Simulation summary

## monoclinic HfO2 (-111) slab, initially bare and then modified by exchanging O for 2 Cl (0.8 per nm²), recoil ejection of HfCl2 from the surface, outward-normal kick to the whole HfCl2 group incl. shared ligands, 5 Hf-O and 3 Cl-Hf bonds to the surface, Hf 1.77 Å below the highest atom, 1.31 nm² cell, 0 K, one trajectory, 17.1 eV recoil, departing fragment = kicked atoms plus ligands that stayed on them, minus any that broke away
r2SCAN molecular dynamics results
remark: may be off, as the trajectory didn't conserve energy well
normal-component kinetic energy of the leaving fragment at 167.02 fs: 1.07 eV
normal-component kinetic energy of the leaving fragment at 238.08 fs: 0.47 eV
normal-component kinetic energy of the leaving fragment at 337.06 fs: 0.27 eV
normal-component kinetic energy of the leaving fragment at 457.06 fs: 0.26 eV

## reconstructed a-Al2O3 surface with OH, where F has displaced OH at 5.4 per square nanometre, recoil ejection of AlF from the surface, simulated at 0 K in a 1.11 nm² cell, one trajectory: AlF (2 Al-O and 2 Al-F bonds to the surface, Al 1.39 Å below the highest atom) kicked as a whole along the outward normal with 12.31 eV, the departing fragment being the kicked atoms plus any ligands held on them, less any that have broken away
r2SCAN molecular dynamics results
remark: a learned potential made the glass
normal-component kinetic energy of the leaving fragment at 7.52 fs: 10.86 eV
normal-component kinetic energy of the leaving fragment at 15.11 fs: 8.76 eV
normal-component kinetic energy of the leaving fragment at 24 fs: 6.27 eV
normal-component kinetic energy of the leaving fragment at 35.63 fs: 3.37 eV
normal-component kinetic energy of the leaving fragment at 51.49 fs: 1.68 eV
normal-component kinetic energy of the leaving fragment at 73.99 fs: 0.67 eV

## initially bare Al(111), then modified (added Cl: 4.8 per nm²), recoil ejection of AlCl from the surface, kick along the outward normal to the group fragment of 1 Al and 1 Cl as a whole with ligands that it shared with its neighbours, which has 9 Al-Al and 1 Cl-Al bonds to the surface and whose Al lies 5.60 Å below the highest atom, 0.83 nm² cell at 0 K, one trajectory after a recoil of 5.005 eV, the departing fragment being the kicked atoms with any ligands that hung on them, less any that have broken away
r2SCAN molecular dynamics results
normal-component kinetic energy of the leaving fragment at 14.52 fs: 4.43 eV
normal-component kinetic energy of the leaving fragment at 29.34 fs: 3.30 eV
normal-component kinetic energy of the leaving fragment at 45.73 fs: 1.96 eV
normal-component kinetic energy of the leaving fragment at 70.41 fs: 0.85 eV
normal-component kinetic energy of the leaving fragment at 107.65 fs: 0.36 eV
normal-component kinetic energy of the leaving fragment at 205.04 fs: 0.13 eV

## SiO2(101) (α-cristobalite) with 4.9 single silanols/nm², post-modified with 2.5 HCl/nm², recoil ejection of H3O from the surface, kick along the outward normal to the group H3O as a whole, which has no covalent bonds to the surface and whose O lies 0.99 Å below the highest atom, 1.63 nm² cell at 0 K, one trajectory after a recoil of 1.678 eV, the departing fragment being the kicked atoms with any ligands that hung on them, less any that have broken away
r2SCAN molecular dynamics results
remark: may be off, as the trajectory didn't conserve energy well
normal-component kinetic energy of the leaving fragment at 119.89 fs: 0.39 eV
normal-component kinetic energy of the leaving fragment at 146.65 fs: 0.28 eV
normal-component kinetic energy of the leaving fragment at 179.56 fs: 0.19 eV
normal-component kinetic energy of the leaving fragment at 223.36 fs: 0.10 eV